## NaLi2AcAs2 [P-3m1]
r²SCAN results
calculated smallest direct band-gap energy Eg,dir: 1.53 eV
bandgap calculated with spin–orbit coupling (SOC): 1.07 eV

## La2ZnPtO6 [C2/m]
r²SCAN results
ΔE(VB1–VB2): 0.48 eV

## ThPa3O8 [R-3m]
r²SCAN results
unscreened plasma energy of the conduction electrons: 1.64 eV
unscreened plasma energy (minimum over polarisation directions): 0.51 eV
lowest plasmon energy: 12.33 eV
αs (opaque sample): 77 %
T_lum (film thickness 10 nm): 89 %
hyperbolic bandwidth: 0.04 eV

## CuHg2GaS4 [I-4]
r²SCAN results
B0: 70 GPa